## (10$\bar{1}$0)-oriented rhombohedral IrAlF$_6$ surface (R$\bar{3}$), thickness t = 4.3 Å
DFT-PBEsol results
surface energy γ: 0.7 J/m^2

## triclinic Sn$_5$TeSe$_5$ (P$\bar{1}$), point defect $\mathrm{Se_{Sn}}^{0}$ (site 1 of 3), vs. pure elements, 33 atoms/cell
DFT-PBEsol results
defect formation energy: 1.0 eV

## (0 0 1)-oriented orthorhombic TiAu$_2$Zn$_2$ surface (Cmcm), thickness t = 6.5 Å
BEEF-vdW results
surface energy γ: 1.1 J/m^2

## trigonal Y$_2$GeCl$_2$ (P$\bar{3}$m1)
rVV10 results
G$_{VRH}$: 19.18 GPa
E$_{Hill}$: 48.27 GPa
C$_{11}$: 81.21 GPa
C$_{12}$: 26.45 GPa
C$_{13}$: 19.37 GPa
C$_{33}$: 35.08 GPa